{"compound": "an interstitial O2 molecule in amorphous In-Zn oxide (In:Zn = 1:1)", "system": "charge -1, as a superoxide ion, with O bonded to Zn at 2.11 Å, Zn at 2.46 Å, and O bonded to Zn at 2.15 Å, In at 2.61 Å", "method": "r2SCAN meta-GGA", "remark": "a learned potential made the glass", "d(O–O) [Å]": 1.331, "highest harmonic LVM wavenumber of the defect in a rigid host [cm^-1]": 1149, "average Bader effective charge of the O in question [e]": -0.43}
{"compound": "interstitial O₂ molecule in amorphous In-Ga-Zn oxide (In:Ga:Zn = 2:1:3)", "system": "charge -1, as a superoxide ion, with O bonded to Zn at 2.00 Å, In at 2.19 Å, and O bonded to Zn at 2.21 Å, In at 2.42 Å", "method": "r2SCAN meta-GGA", "remark": "a learned potential made the glass", "d(O–O) [Å]": 1.342, "highest harmonic LVM wavenumber of the defect in a rigid host [cm^-1]": 1043, "average Bader effective charge of the O in question [e]": -0.44}
{"compound": "molecular O₂ interstitial defect in a-InGaZnO₄ cooled at a rate of 270 K ps⁻¹", "system": "charge -2, as a peroxide ion, with O bonded to Ga at 1.87 Å, In at 2.25 Å, and O bonded to In at 2.12 Å", "method": "r2SCAN meta-GGA", "remark": "a learned potential made the glass; in a larger cell the conduction band may take its electrons", "d(O–O) [Å]": 1.474, "highest harmonic LVM wavenumber of the defect in a rigid host [cm^-1]": 902, "average Bader effective charge of the O in question [e]": -0.72}
{"compound": "interstitial O₂ molecule in amorphous In-Ga-Zn oxide (In:Ga:Zn = 2:1:2)", "system": "charge -2, as a peroxide ion, with O bonded to Zn at 2.03 Å, Zn at 2.26 Å, and O bonded to Zn at 1.97 Å, Zn at 2.05 Å, In at 2.48 Å", "method": "r2SCAN meta-GGA", "remark": "a learned potential made the glass", "d(O–O) [Å]": 1.469, "highest harmonic LVM wavenumber of the defect in a rigid host [cm^-1]": 898, "average Bader effective charge of the O in question [e]": -0.72}
{"compound": "peroxo species hosting self-trapped holes (charge state +2) in amorphous In-Ga-Zn-O (cation composition 5:1:6)", "system": "charge +2, as a peroxide ion, with O bonded to Zn at 1.95 Å, Zn at 2.07 Å, and O bonded to In at 2.16 Å, Zn at 2.28 Å", "method": "r2SCAN meta-GGA", "remark": "a learned potential made the glass; the holes would rather be in the valence band", "d(O–O) [Å]": 1.504, "highest harmonic LVM wavenumber of the defect in a rigid host [cm^-1]": 821, "average Bader effective charge of the O in question [e]": -0.70}
{"compound": "peroxo species hosting self-trapped holes (charge state +2) in amorphous In-Ga-Zn-O (cation composition 1:1:4)", "system": "charge +2, as a peroxide ion, with O bonded to Zn at 1.97 Å, Zn at 2.01 Å, and O bonded to Zn at 1.95 Å, Zn at 1.95 Å", "method": "r2SCAN meta-GGA", "remark": "a learned potential made the glass", "d(O–O) [Å]": 1.488, "highest harmonic LVM wavenumber of the defect in a rigid host [cm^-1]": 852, "average Bader effective charge of the O in question [e]": -0.70}
{"compound": "interstitial O₂ molecule in amorphous In-Ga-Zn oxide (In:Ga:Zn = 1:3:2)", "system": "charge -1, as a superoxide ion, with O bonded to Ga at 1.99 Å, and O bonded to Zn at 2.25 Å", "method": "r2SCAN meta-GGA", "remark": "a learned potential made the glass", "d(O–O) [Å]": 1.338, "highest harmonic LVM wavenumber of the defect in a rigid host [cm^-1]": 1145, "average Bader effective charge of the O in question [e]": -0.41}
{"compound": "interstitial oxygen in amorphous indium gallium zinc oxide (In:Ga:Zn = 3:1:1)", "system": "charge 0, as a peroxide ion, with O bonded to In at 2.16 Å, In at 2.19 Å, and O bonded to In at 2.16 Å, In at 2.19 Å, Zn at 2.48 Å", "method": "r2SCAN meta-GGA", "remark": "a learned potential made the glass", "d(O–O) [Å]": 1.464, "highest harmonic LVM wavenumber of the defect in a rigid host [cm^-1]": 896, "average Bader effective charge of the O in question [e]": -0.71}
{"compound": "interstitial O₂ molecule in amorphous In-Ga-Zn oxide (In:Ga:Zn = 2:1:1)", "system": "charge -2, as a peroxide ion, with O bonded to Zn at 2.21 Å, In at 2.25 Å, and O bonded to Zn at 2.04 Å, In at 2.13 Å, In at 2.24 Å", "method": "r2SCAN meta-GGA", "remark": "a learned potential made the glass", "d(O–O) [Å]": 1.467, "highest harmonic LVM wavenumber of the defect in a rigid host [cm^-1]": 902, "average Bader effective charge of the O in question [e]": -0.71}
{"compound": "interstitial O in amorphous In-Ga oxide (In:Ga = 1:1)", "system": "charge 0, as a peroxide ion, with O bonded to Ga at 1.97 Å, In at 2.23 Å, In at 2.53 Å, and O bonded to Ga at 1.85 Å, In at 2.34 Å", "method": "r2SCAN meta-GGA", "remark": "a learned potential made the glass", "d(O–O) [Å]": 1.484, "highest harmonic LVM wavenumber of the defect in a rigid host [cm^-1]": 884, "average Bader effective charge of the O in question [e]": -0.72}
{"compound": "amorphous Ga₂O₃ containing an O_i defect", "system": "charge 0, as a peroxide ion, with O bonded to Ga at 1.97 Å, Ga at 1.98 Å, and O bonded to Ga at 1.94 Å, Ga at 1.95 Å", "method": "r2SCAN meta-GGA", "remark": "a learned potential made the glass", "d(O–O) [Å]": 1.462, "highest harmonic LVM wavenumber of the defect in a rigid host [cm^-1]": 892, "average Bader effective charge of the O in question [e]": -0.72}
{"compound": "O₂ interstitial in amorphous Ga-Zn oxide with a cation ratio of Ga:Zn = 1:1", "system": "charge -2, as a peroxide ion, with O bonded to Ga at 1.95 Å, Zn at 2.24 Å, and O bonded to Ga at 1.98 Å, Zn at 2.13 Å", "method": "r2SCAN meta-GGA", "remark": "a learned potential made the glass", "d(O–O) [Å]": 1.479, "highest harmonic LVM wavenumber of the defect in a rigid host [cm^-1]": 874, "average Bader effective charge of the O in question [e]": -0.71}
{"compound": "peroxo species hosting self-trapped holes (charge state +2) in amorphous In-Ga-Zn-O (cation composition 10:1:1)", "system": "charge +2, as a peroxide ion, with O bonded to Zn at 1.93 Å, In at 2.23 Å, and O bonded to In at 2.19 Å, In at 2.31 Å", "method": "r2SCAN meta-GGA", "remark": "a learned potential made the glass; the holes would rather be in the valence band", "d(O–O) [Å]": 1.488, "highest harmonic LVM wavenumber of the defect in a rigid host [cm^-1]": 847, "average Bader effective charge of the O in question [e]": -0.70}
{"compound": "interstitial O in amorphous In-Ga oxide (In:Ga = 2:1)", "system": "charge 0, as a peroxide ion, with O bonded to In at 2.18 Å, In at 2.23 Å, In at 2.26 Å, and O bonded to In at 2.17 Å, In at 2.43 Å, In at 2.56 Å", "method": "r2SCAN meta-GGA", "remark": "a learned potential made the glass", "d(O–O) [Å]": 1.534, "highest harmonic LVM wavenumber of the defect in a rigid host [cm^-1]": 804, "average Bader effective charge of the O in question [e]": -0.73}
{"compound": "interstitial oxygen in amorphous indium gallium zinc oxide (In:Ga:Zn = 4:1:1)", "system": "charge 0, as a peroxide ion, with O bonded to Zn at 2.08 Å, In at 2.16 Å, and O bonded to In at 2.18 Å, In at 2.31 Å, Zn at 2.36 Å", "method": "r2SCAN meta-GGA", "remark": "a learned potential made the glass", "d(O–O) [Å]": 1.477, "highest harmonic LVM wavenumber of the defect in a rigid host [cm^-1]": 874, "average Bader effective charge of the O in question [e]": -0.70}
{"compound": "interstitial O₂ molecule in amorphous In-Ga-Zn oxide (In:Ga:Zn = 1:2:1)", "system": "charge -2, as a peroxide ion, with O bonded to Ga at 1.89 Å, In at 2.30 Å, and O bonded to In at 2.20 Å, In at 2.31 Å", "method": "r2SCAN meta-GGA", "remark": "a learned potential made the glass", "d(O–O) [Å]": 1.480, "highest harmonic LVM wavenumber of the defect in a rigid host [cm^-1]": 860, "average Bader effective charge of the O in question [e]": -0.71}